Calculated properties

compound & system & method & remark & spin-up minus spin-down electron count in the atom's Voronoi cell [electrons] & integrated s spin density inside the atomic PAW sphere [electrons] & atomic p spin population ρ_p (PAW sphere) [electrons] & d contribution to the site's PAW-sphere spin magnetisation [electrons] \\
\hline
c-Si & substitutional tin impurity neighboring the nitrogen interstitial, charge 0, spin 1/2, about Cs symmetry, nucleus: Si with 1 N at 1.76 Å and 3 Si at 2.33 to 2.44 Å, 3.05 Å from the atom with the most spin & HSE06 & sensitive to the k-mesh & 0.010 & 0.005 & 0.002 & 0.001 \\